First-principles data

Q: What does r2SCAN molecular dynamics give for the recoil ejection of Si from the surface of Cl-terminated Si(111) (one Cl per surface Si atom) (one trajectory following a 14.1 eV push of Si directly away from the surface along its normal, 4 Si-Si bonds holding it, 2.83 Å beneath the uppermost atom, 1.15 nm² cell at 0 K)?
A: The magnetic moment within the Si's atomic spheres (at 49.03 fs) is 0.03 μB, the magnetic moment within the Si's atomic spheres (at 57.19 fs) is 0.02 μB, the magnetic moment within the Si's atomic spheres (at 67.77 fs) is 0.14 μB, the magnetic moment within the Si's atomic spheres (at 80.15 fs) is 0.26 μB, the magnetic moment within the Si's atomic spheres (at 92.57 fs) is 0.34 μB and the magnetic moment within the Si's atomic spheres (at 110.62 fs) is 0.46 μB.